DFT results

Within r2SCAN, the (11-20) surface plane of Mn2PbO6 in No. 162 (thickness t = 7.4 Å) (remark: not the ground state) is found to have a WF of 6.57 eV.
Hf6TeS in I222 was studied in PBEsol, where its D(E) averaged from about 0.4 eV below to about 0.4 eV above EF equals 0.737 states/eV per atom and its Hf3Te–Hf3S mixing energy (I-4 endmembers as reference) equals 24.44 meV per atom.
The (001) surface plane of InMgCa3 in No. 63 (thickness t = 5.4 Å) was studied in r2SCAN, where its specific surface energy equals 0.61 J/m^2.
MgAu2Sn in Fm-3m was studied in r2SCAN, where its D(E) averaged from about 0.2 eV below to about 0.2 eV above EF equals 0.261 states/eV per atom and its avg. Fermi velocity vF equals 11.79 10⁵ m/s.
A Te dopant on a Se site (Te_Se) in ZnHgSSe in No. 17 (with 12.5% tellurium) was studied in HSE06, where its calculated max. energy gap near EF equals 1.065 eV and its calculated energy gap between occupied and unoccupied states equals 1.065 eV.
Within HSE06+D3(BJ), a neutral Ga-site vacancy (V_Ga) (site 5 of 8) in Ga8Te3Se3S2 in No. 8 (32-atom supercell) is found to have a calculated max. energy gap near EF of 1.022 eV and a calculated energy gap between occupied and unoccupied states of 0.000 eV.
AlAg2SrSe4 in No. 23 was studied in HSE03, where its calculated band gap equals 0.00 eV.
Within LDA, AlNiZr in No. 189 is found to have a D(E) averaged from about 0.4 eV below to about 0.4 eV above EF of 0.576 states/eV per atom.
A neutral Ce-site vacancy (V_Ce) in NiCeAs in No. 187 (24-atom supercell, referenced to the pure elements) was studied in PBEsol, where its formation energy equals 3.70 eV.
NiW9Si6 in No. 5 was studied in PBEsol, where its D(E) averaged from about 0.4 eV below to about 0.4 eV above EF equals 0.490 states/eV per atom.
Within rVV10, a Sb dopant on a Ti site (Sb_Ti) in MoTiW2Te8 in No. 25 (substitution level 1/4) is found to have a D(E) averaged from about 0.4 eV below to about 0.4 eV above EF of 0.419 states/eV per atom.
Within HSE06, a Ga dopant on a Co site (Ga_Co) in Al2CoRh in No. 225 (substitution level 1/8) is found to have an energy of substitution of 2.40 eV.
Within PBEsol, the (110) surface plane of Rh2CrTe4 in No. 12 (thickness t = 7.5 Å) is found to have a D(E) averaged from about 0.2 eV below to about 0.2 eV above EF of 0.538 states/eV per atom, a spin polarisation in the vicinity of the Fermi level of 9.69 % and a largest local spin magnetic moment μ_spin of 2.948 μB.
Within r2SCAN, a neutral Au-site vacancy (V_Au) (site 2 of 4) in Au8Ca3Si3 in No. 2 (28-atom supercell, referenced to the pure elements) (remark: doubtful: it includes the strain energy of another functional's geometry) is found to have a formation energy of 0.94 eV.
A neutral Se-on-Ag antisite in AgSn2TeSe3 in R-3m (28-atom cell) was studied in r2SCAN, where its D(E) averaged from about 0.4 eV below to about 0.4 eV above EF equals 0.338 states/eV per atom.
An Al dopant on a Sn site (Al_Sn) in A15 SnMo3 (substitution level 1/8) was studied in r2SCAN+rVV10+SOC, where its D(E) averaged from about 0.4 eV below to about 0.4 eV above EF equals 0.539 states/eV per atom.
Neutral Co on the Ni site (Co_Ni) (site 1 of 2) in Al4CuNi2Co in No. 99 (32-atom supercell, referenced to the pure elements) was studied in r2SCAN, where its formation energy equals 0.27 eV.
RuO2 in C2/m was studied in PBEsol, where its formation energy from the elements equals -1.03 eV atom⁻¹. Measurements on RuO2 (P42/mnm) find a formation enthalpy of -305 kJ/mol.
Pt substituting for Si in SiC2N4 in Pn-3m (1 in 8) was studied in vdW-DF2 (remark: doubtful: it includes the strain energy of another functional's geometry), where its energy of substitution equals 8.54 eV.
Within PBEsol, GaInSc3N5 in No. 44 is found to have a formation energy from the elements of -1.18 eV atom⁻¹.
Within r2SCAN, the (11-20) surface plane of Pd4HfSc3 in No. 166 (thickness t = 4.6 Å) is found to have an average nearest-neighbor distance ⟨dNN⟩ of 2.651 Å, a slab thickness between the outermost nuclei of 2.489 Å and a shortest interatomic distance d_min of 2.624 Å.
Within r2SCAN, the (10-10) surface plane of Sn6In2CuAu3 in No. 164 (thickness t = 7.6 Å) is found to have a D(E) averaged from about 0.2 eV below to about 0.2 eV above EF of 0.313 states/eV per atom.
The (11-20) surface plane of Zn3Hg2Te5 in No. 160 (thickness t = 6.6 Å) was studied in r2SCAN+D3(BJ) (remark: doubtful: it includes the strain energy of another functional's geometry), where its specific surface energy equals 0.35 J/m^2.
quadruple perovskite Mn4Cu3CaO12 was studied in LC-ωPBE (remark: doubtful), where its calculated max. energy gap near EF equals 5.896 eV, its calculated energy gap between occupied and unoccupied states equals 5.896 eV and its largest local spin magnetic moment μ_spin equals 2.857 μB.
Co2Ti2ZrSi3 in No. 63 was studied in HSE06, where its calculated band gap equals 0.00 eV.
A neutral Nb-on-Mo antisite in TiNbMo2N4 in P-6m2 (32-atom cell) was studied in HSE03, where its D(E) averaged from about 0.4 eV below to about 0.4 eV above EF equals 0.316 states/eV per atom.
Within rev-vdW-DF2, an atomically thin sheet of GaInSe2 in No. 12 (1L) is found to have an electron affinity χ of 4.49 eV.
GaAlRh12Zr2 in No. 139 was studied in OFR2, where its calculated band gap equals 0.00 eV.
Within HSE06, the (010) surface of MgCdSSe in Pm (10.4 Å film) is found to have an ionization potential of 6.66 eV.
Within rMS-RPBEl, Ga3AlAsSb3 in P1 is found to have a calculated energy gap between occupied and unoccupied states of 0.040 eV.
Within r2SCAN, a neutral H interstitial (H_i) in HCrO2 in No. 9 (32-atom supercell) is found to have a calculated max. energy gap near EF of 2.326 eV and a calculated energy gap between occupied and unoccupied states of 0.000 eV. In experiments on HCrO2 (phase not stated), the optical gap is 3.0 eV (n-type inner layer of passive film on Cr, pH 8.5 buffer, photocurrent spectroscopy).
Within r2SCAN+SOC, an As dopant on a Sn site (As_Sn) in Sn3Ti5 in No. 193 (with 8.33% arsenic) is found to have a D(E) averaged from about 0.4 eV below to about 0.4 eV above EF of 0.822 states/eV per atom.